Within PBEsol on HSE06 geometries, a nearest-neighbor F_{C}–Sc_{Si} pair in 4H-SiC (P6_3mc) (4H polytype, charge +1, spin 1/2, on the hexagonal site of C and the quasi-cubic site of Si, about Cs symmetry, nucleus: Sc with 4 C at 2.08 to 2.94 Å and 1 F at 2.12 Å, part of the defect, 3.0 Å from the atom with the most spin) (remark: not checked against measurements) is found to have a quadrupole coupling eQVzz/h of ⁴⁵Sc of -15.8 MHz.
A nearest-neighbor Sc_{Ga}–N_{i} pair in hexagonal GaN (charge +2, spin 1/2, about Cs symmetry, nucleus: Sc with 6 N at 2.02 to 2.40 Å, part of the defect, 2.36 Å from the atom with the most spin) was studied in DD-PBE0 on HSE06 geometries (remark: not checked against measurements), where its quadrupole coupling eQVzz/h of ⁴⁵Sc equals -46.8 MHz.